Crystal; Symmetry; Method; Remark; ω_max(Γ) [cm⁻¹]
InAu3O2; Pmma; SevenNet-0 (machine-learned potential); without LO-TO splitting; 793